Simulation summary

At the r²SCAN+D3(BJ) level, a vanadium substitutional on Ge in GeS2 [P42/nmc, no. 137] (1 in 8) shows a net spin moment of the cell of 1 μB and a largest spin moment on one atom of 0.953 μB.